{"formula": "monoclinic Be2Si2As3P", "sg": "C2, #5", "xc": "r2SCAN", "band-gap shift per unit pressure [meV/GPa]": -27.1, "theoretical ∂Eg/∂(ln V) [eV]": 2.38, "theoretical aV (lowest direct gap) [eV]": 2.31, "bulk modulus (K) [GPa]": 87.7}
{"formula": "Sr3NbV2O9", "sg": "P2", "xc": "r2SCAN+U", "band-gap shift per unit pressure [meV/GPa]": -10.5, "theoretical ∂Eg/∂(ln V) [eV]": 1.82, "theoretical aV (lowest direct gap) [eV]": 1.82, "logarithmic volume derivative of the magnetic moment": 0.52, "bulk modulus (K) [GPa]": 174}